Calculated properties

Task: estimate the HSE06+D3(BJ) result for a W vacancy near the interface of h-BN on monolayer WSe2 (3.2 Å into the monolayer WSe2 from interface 2, at a site bonded to 6 Se) (remark: one site in one model; one charge is only metastable; includes a wider rearrangement of the stack; the carrier is trapped on other atoms nearby; not converged with the cell's size; this method missed its lab check).
Answer: vertical level above valence band of monolayer WSe2 (charge -2 to -3) 1.97 eV, relaxation energy after the vertical transition (charge -2 to -3) 0.08 eV, vertical level above valence band of monolayer WSe2 (charge -3 to -2) 1.79 eV, relaxation energy after the vertical transition (charge -3 to -2) 0.10 eV and mass-weighted displacement ΔQ between the charge states (-2/-3) 3.6 amu^½ Å